indium gallium zinc oxide (R3m), Li_In center, ordered structure, charge state -2, phonon-carrier scattering neglected, defect concentration 1×10²⁰ cm⁻³, directionally averaged; PBEsol (partly with r2SCAN force constants) + T-matrix and Boltzmann transport (remark: the same calculation in r2SCAN missed its lab check on dopants that give free carriers; the defect's scattering is probably a little low; the real, disordered material conducts heat much less well; rough, as an atom is too loosely held to be harmonic); k_L (T = 200 K): 28.7 W/mK; k_L (T = 400 K): 13.6 W/mK; k_L (T = 600 K): 8.93 W/mK
2,3-dimethyl-1,3-butadiene adsorbed on α-cristobalite SiO2(101) with 4.9 single silanols per nm², molecular adsorption, coverage 0.61 nm⁻²; rev-vdW-DF2//r2SCAN+rVV10 (remark: the same calculation in r2SCAN+rVV10 missed its lab check); electronic adsorption energy ΔE_ads, exothermic negative: -0.55 eV